Simulation summary

monoclinic HfZr3B4 in Cm
functional: HSE06
computed band gap E_g: 0.00 eV